When a (10-11)-oriented surface of MgBe2N2 in P-3m1 (11.4 Å film) is calculated with HSE06, the VBM depth below vacuum is 4.63 eV. We ran r²SCAN on GaAl3AsPSb2 in Cm and found that its longitudinal wave velocity of the polycrystalline aggregate is 5.375 km/s, its transverse elastic wave velocity in the polycrystal is 3.104 km/s and its Debye temperature from elastic constants is 349.6 K. We ran PBEsol on a (110)-oriented surface of Hf3Se in I-4 (15.3 Å film) and found that its mean nearest-neighbor separation is 2.707 Å, its slab thickness d between the centres of the outermost atoms is 13.43 Å and its closest atom–atom distance is 2.649 Å. When the (11-20) surface of CdS in R3m (6.2 Å film) is calculated with N12-SX, the calculated E_gap is 2.99 eV. In experiments on bulk CdS (P63mc), the band gap is 2.42 eV (bulk).